DFT results

crystal; symmetry; system; method; remark; result
Si(001)–Si₄O₅N₂ interface; -; "Si atom (bonded to 4 O at 1.59 to 1.77 Å; 1.7 Å from the defect's centre; 3.4 Å into the amorphous Si4O5N2 from the interface) at an N vacancy (charge +1; 3.7 Å into the amorphous Si4O5N2 from the interface) in a stack"; HSE06 ΔSCF; "atoms' shifts narrowly missed their lab check; one small model of the interface; atoms move off their sites; the frozen core made Si's shifts 12% too large in test molecules; includes this model's interface dipole"; core-level Si 2p binding-energy shift (relative to the mean line inside the Si without the defect) 5.28 eV
beta-trisilicon tetranitride; -; pair made of P at the Si position and a N vacancy (P_{Si}–V_{N}), charge 0, on the N site with 3 Si at 1.73 to 1.74 Å, atom: Si with 3 N at 1.75 to 1.80 Å, 1.6 Å from the defect; HSE06 ΔSCF on r2SCAN geometries; "such values missed their lab check; the frozen core may make Si's shifts 10 to 20% too large"; core-level Si 2p binding-energy shift (relative to the perfect crystal) -0.60 eV
nitrided SiO2 on Si0.75Ge0.25(110) strained to Si; -; "Si atom (bonded to 2 Si at 2.33 to 2.34 Å and 2 Ge at 2.38 Å; 8.7 Å into the Si0.75Ge0.25 from the interface) in a stack"; PBEsol ΔSCF on HSE06 geometries; "atoms' shifts narrowly missed their lab check; one small model of the interface; the frozen core made Si's shifts 12% too large in test molecules"; "core-level Si 2p binding-energy shift (relative to the mean line inside the Si0.75Ge0.25) 0.00 eV; initial-state part of the Si 2p shift (relative to the mean line inside the Si0.75Ge0.25) 0.00 eV; final-state (screening) part of the Si 2p shift (relative to the mean line inside the Si0.75Ge0.25) 0.00 eV"
SiO₂ on (112̄0) 4H-SiC; -; "Si atom (bonded to 3 C at 1.86 to 1.99 Å; 1.8 Å from the defect's centre; 2.4 Å into the 4H-SiC from the interface) at a C vacancy (charge 0; 3.8 Å into the 4H-SiC from the interface) in a stack"; PBEsol ΔSCF on HSE06 geometries; "atoms' shifts narrowly missed their lab check; one small model of the interface; the frozen core made Si's shifts 12% too large in test molecules"; "core-level Si 2p binding-energy shift (relative to the same atom without the defect) -0.41 eV; initial-state part of the Si 2p shift (relative to the same atom without the defect) 0.13 eV; final-state (screening) part of the Si 2p shift (relative to the same atom without the defect) -0.54 eV"
SiO2 on Si(001) (model 2); -; "Si atom (bonded to 1 H at 1.49 Å, 1 O at 1.63 Å and 2 Si at 2.29 to 2.32 Å; bonded to the added H; 2.3 Å into the Si from the interface) at an O vacancy with added H (charge 0; spin moment 1 μB; 1.1 Å into the Si from the interface) in a stack"; HSE06 ΔSCF; "atoms' shifts narrowly missed their lab check; one small model of the interface; the mean of any spin-split line; the passivant doesn't stay bonded at the defect; the frozen core made Si's shifts 12% too large in test molecules"; core-level Si 2p binding-energy shift (relative to the same atom without the defect) -0.35 eV
Al-doped HfO2/SiO2 on Si(001); -; "Si atom (bonded to 4 Si at 2.33 to 2.37 Å; 1.8 Å into the Si from the Si/SiO2 interface at the channel's upper face) in a stack"; HSE06 ΔSCF; "atoms' shifts narrowly missed their lab check; one small model of the interface; the frozen core made Si's shifts 12% too large in test molecules"; core-level Si 2p binding-energy shift (relative to the mean line inside the Si) -0.24 eV
diamond cubic Si; Fd-3m; Zn on Si's site next to interstitial O, charge 0, atom: Si with 1 O at 1.73 Å and 3 Si at 2.33 to 2.48 Å, 1.7 Å from the defect; r2SCAN ΔSCF; "such values missed their lab check; one k-point can split like atoms by about 0.3 eV; the frozen core may make Si's shifts 10 to 20% too large"; "core-level Si 2p binding-energy shift (relative to the perfect crystal) 1.23 eV; initial-state part of the Si 2p shift (relative to the perfect crystal) 1.08 eV; final-state (screening) part of the Si 2p shift (relative to the perfect crystal) 0.15 eV"
4H-carborundum; -; W at the Si position (W_{Si}), 4H polytype, charge +2, on the Si site with 4 C at 1.88 to 1.89 Å, atom: Si with 4 C at 1.87 to 1.93 Å, 3.2 Å from the defect; PBEsol ΔSCF on r2SCAN geometries; "such values missed their lab check; the frozen core may make Si's shifts 10 to 20% too large"; "core-level Si 2p binding-energy shift (relative to the same site in the perfect crystal) 0.89 eV; core-level Si 2p binding-energy shift (relative to the mean over Si's sites in the perfect crystal) 0.91 eV"
amorphous HfO₂/amorphous SiO₂ heterostructure; -; "Si atom (bonded to 4 O at 1.62 to 1.63 Å; 5.2 Å into the amorphous SiO2 from the interface) in a stack"; r2SCAN ΔSCF on HSE06 geometries; "atoms' shifts narrowly missed their lab check; one small model of the interface; the frozen core made Si's shifts 12% too large in test molecules"; core-level Si 2p binding-energy shift (relative to the mean line inside the amorphous SiO2) 0.18 eV
SiO₂ over Si₃N₄ (model #2); -; "Si atom (bonded to 3 N at 1.71 to 1.75 Å and 1 Si at 2.33 Å; 0.0 Å from the defect's centre; 5.4 Å into the amorphous Si3N4 from the interface) at a Si dangling bond (backed by three N) (charge -1; 5.4 Å into the amorphous Si3N4 from the interface) in a stack"; r2SCAN ΔSCF on HSE06 geometries; "atoms' shifts narrowly missed their lab check; one small model of the interface; the defect has rebonded away from its first site; the frozen core made Si's shifts 12% too large in test molecules; not converged with the cell's size"; core-level Si 2p binding-energy shift (relative to the mean line inside the amorphous Si3N4 without the defect) -1.19 eV